Calculated properties

compound & case & theory & shortest distance from the molecule's O to the surface's W [Å] & shortest distance from the molecule's Mo to the surface's W [Å] & z-position of the precursor Mo relative to the top heavy atom of the undisturbed layer [Å] & sum of the Bader net atomic charges over the adsorbed molecule [e] \\
\hline
bare W(110) & MoO2Cl2 adsorbed on a full inhibitor layer of bis(dimethylamino)dimethylsilane (bound by SiMe2(NMe2)2 → SiC4H12N* + C2H6N*; 1.3 per nm²), less one molecule per cell,, 1.48 nm² cell & r2SCAN+rVV10 & 1.95 & 2.55 & -1.4 & -1.92 \\